{"compound": "reaction (CH3)3CN* + O* → CH3C(CH2)(CH3)N* + OH* on the Mo(111) surface", "method": "r²SCAN+rVV10//rev-vdW-DF2", "remark": "not checked against measurements", "reaction energy with each species adsorbed separately [eV]": 0.36}
{"compound": "CH3CH2NHCH3(ads) → CH3CHNHCH3(ads) + H(ads) on the Ru(0001) surface", "method": "r²SCAN+rVV10//rev-vdW-DF2", "remark": "not checked against measurements", "reaction energy with each species adsorbed separately [eV]": -0.42}